ordered TiMnFeGe₀.₅Si₀.₅ (#115) was studied in DFT (r2SCAN), where its net moment equals 1.15 μB per atom.
Within r2SCAN+rVV10, Rb₂SrPaSe₄ (#10) is found to have a net moment of 0.00 μB per atom.
Within r2SCAN+U+rVV10, CoBr₃ (#12) is found to have a net moment of 0.50 μB per atom.
Within DFT (r2SCAN), TaNi₉In₂ (#123) is found to have a net moment of 0.06 μB per atom.
Ti2MnGe2 (P4/mbm) was studied in DFT (r2SCAN), where its net moment equals 0.44 μB per atom.
Ba₁₃Y₆F₄₃ (#146) was studied in DFT (r2SCAN), where its net moment equals 0.00 μB per atom.
VSiO(PO₄)₂ (#130) was studied in r2SCAN+U, where its net moment equals 0.00 μB per atom.
Within r2SCAN+rVV10, Cu(AsF6)2 (P-1) is found to have a net moment of 0.00 μB per atom.